Calculations on Cu4 Sn1 [I4/m] (biaxially strained by -0.8% in the (001) plane) with PET-MAD-S 1.6 (machine-learned potential) yield a lowest zone-centre optic mode frequency (negative when imaginary) of 102.5 1/cm.